Calculations on the point defect F_O in strontium arsenate (Sr3(AsO4)2) in R-3m with the study of a defect in HSE06 (with r2SCAN's lattice and size correction) yield a F donor level below the conduction band minimum (HSE06) of 2.52 eV, an acceptor transition level of the defect above the valence band maximum (HSE06) of 3.70 eV and a deepest defect transition level measured from the nearer of the VBM and CBM (HSE06) of 2.52 eV.